- IrGe (space group P63mc): HSE06 average DOS within approximately ±0.2 eV of the Fermi level 0.343 states/eV per atom, average v_F 7.843 10⁵ m/s, energy relative to the Pnma phase 655.3 meV atom⁻¹
- L12 Cu3Au (space group Pm-3m): r²SCAN average DOS within approximately ±0.2 eV of the Fermi level 0.287 states/eV per atom, average v_F 9.060 10⁵ m/s
- CsNbCl3 (space group P63/mmc): LDA (remark: doubtful: the k-mesh, or the interpolation on it, may be too coarse) average DOS within approximately ±0.2 eV of the Fermi level 0.097 states/eV per atom
- V4Pd (space group Fmmm), at 4 GPa: HSE06 average DOS within approximately ±0.2 eV of the Fermi level 0.718 states/eV per atom
- Co4IrTi (space group F-43m), +1.2% uniaxial strain along [001]: PBEsol average DOS within approximately ±0.2 eV of the Fermi level 1.237 states/eV per atom, electron spin polarization in an energy window around E_F -59.98 %, largest atomic spin magnetic moment 1.467 μ_B, strain energy 1.185 meV atom⁻¹, σ (uniaxial, tension positive) 2.970 GPa
- Ag8Ni (space group I4/mmm): r²SCAN average DOS within approximately ±0.2 eV of the Fermi level 0.316 states/eV per atom
- Co5Ca (space group P6/mmm): r²SCAN average DOS within approximately ±0.2 eV of the Fermi level 0.979 states/eV per atom, electron spin polarization in an energy window around E_F -77.89 %, largest atomic spin magnetic moment 1.895 μ_B
- ErB2C (space group Pmma): HISS average DOS within approximately ±0.2 eV of the Fermi level 0.184 states/eV per atom, electron spin polarization in an energy window around E_F 2.82 %, largest atomic spin magnetic moment 2.981 μ_B
- Pd8TeS (space group P-4), +3% shear strain between [110] and [001]: vdW-DF average DOS within approximately ±0.2 eV of the Fermi level 0.483 states/eV per atom
- AgCo6 (space group C2/m), on the lattice of Co6Cu: r²SCAN average DOS within approximately ±0.2 eV of the Fermi level 0.747 states/eV per atom, electron spin polarization in an energy window around E_F -66.58 %, largest atomic spin magnetic moment 1.869 μ_B
- ZrSn2S4Te2 (space group P-3m1): r²SCAN average DOS within approximately ±0.2 eV of the Fermi level 0.252 states/eV per atom
- V2HfC2 (space group Immm): r²SCAN average DOS within approximately ±0.2 eV of the Fermi level 0.336 states/eV per atom
- NbSnPtS6 (space group P3m1), +1.12% shear strain between [1-100] and [11-20]: LDA average DOS within approximately ±0.2 eV of the Fermi level 0.270 states/eV per atom
- simple hexagonal tin: HSE03 average DOS within approximately ±0.2 eV of the Fermi level 0.462 states/eV per atom, average v_F 14.97 10⁵ m/s
- In2NiIr2Nb3Mg (space group Amm2), on the lattice of MgZr3Ir2NiIn2: r²SCAN+rVV10 average DOS within approximately ±0.2 eV of the Fermi level 0.651 states/eV per atom
- GaMn5 (space group Cmmm), +1% biaxial strain in the (001) plane, other dimensions held: r²SCAN (remark: doubtful) average DOS within approximately ±0.2 eV of the Fermi level 0.851 states/eV per atom, electron spin polarization in an energy window around E_F 22.27 %, largest atomic spin magnetic moment 3.182 μ_B
- Ca2Ag2AlSn3 (space group Cm), at 0.5 GPa: r²SCAN+SOC average DOS within approximately ±0.2 eV of the Fermi level 0.387 states/eV per atom
- Ni2Nb5 (space group I4/mmm), at 16 GPa: r²SCAN+rVV10 average DOS within approximately ±0.2 eV of the Fermi level 0.901 states/eV per atom
- Bi3FeRh4La2 (space group P-4m2): N12 (remark: not the ground state) average DOS within approximately ±0.2 eV of the Fermi level 0.725 states/eV per atom, electron spin polarization in an energy window around E_F -10.15 %, largest atomic spin magnetic moment 2.709 μ_B
- Rh4CuAl5 (space group P4/mmm): HSE06 average DOS within approximately ±0.2 eV of the Fermi level 0.155 states/eV per atom
- Mn3SrO4 (space group Cmmm): PBEsol+SOC average DOS within approximately ±0.2 eV of the Fermi level 0.443 states/eV per atom, largest atomic spin magnetic moment 3.720 μ_B, maximum absolute local orbital moment 0.013 μ_B
- Pt3V (space group P63/mmc), spins alternating (0001) planes: HSE06 average DOS within approximately ±0.2 eV of the Fermi level 0.714 states/eV per atom, largest atomic spin magnetic moment 1.719 μ_B, energy relative to the ferromagnetically initialized configuration -39.02 meV per V atom; vs experiment: Pt3V (phase not stated): ordered moment = 1 μB (for V, 1.7 K, atomically ordered)
- AlNi2B2 (space group Cmmm): HSE06 average DOS within approximately ±0.2 eV of the Fermi level 0.163 states/eV per atom
- Al3Cu2 (space group P-3m1), +2.4% uniaxial strain along [1-100], other dimensions held: vdW-DF-cx average DOS within approximately ±0.2 eV of the Fermi level 0.303 states/eV per atom, strain energy 4.796 meV atom⁻¹, σ (uniaxial, tension positive) 3.893 GPa
- In5N4Sb (space group R3m): MS1 average DOS within approximately ±0.2 eV of the Fermi level 0.130 states/eV per atom
- MoIr3Pt4 (space group I4/mmm): vdW-DF average DOS within approximately ±0.2 eV of the Fermi level 1.179 states/eV per atom
- BaSrFe2O6 (space group P4/mmm), +2.25% shear strain between [001] and [100]: OFR2 average DOS within approximately ±0.2 eV of the Fermi level 0.217 states/eV per atom, largest atomic spin magnetic moment 2.996 μ_B
- CsCl-type lead telluride, at 4.5 GPa: LDA average DOS within approximately ±0.2 eV of the Fermi level 0.643 states/eV per atom, average v_F 7.723 10⁵ m/s
- Al2Zr2Sc4SiC (space group I4/mmm), -2.4% uniaxial strain along [100]: r²SCAN average DOS within approximately ±0.2 eV of the Fermi level 0.445 states/eV per atom, strain energy 4.847 meV atom⁻¹, σ (uniaxial, tension positive) -3.080 GPa
- Ba4AgAu2Bi (space group R-3m): r²SCAN+SOC average DOS within approximately ±0.2 eV of the Fermi level 0.574 states/eV per atom
- InFeLa2 (space group P4/mmm): PBEsol average DOS within approximately ±0.2 eV of the Fermi level 1.209 states/eV per atom, average v_F 2.743 10⁵ m/s, electron spin polarization in an energy window around E_F -41.11 %, largest atomic spin magnetic moment 1.510 μ_B
- CuZr2Sb3 (space group P-4m2), +2% biaxial strain in the (001) plane: PBEsol average DOS within approximately ±0.2 eV of the Fermi level 0.567 states/eV per atom, strain energy 8.268 meV atom⁻¹, average in-plane stress (tensile positive) 3.183 GPa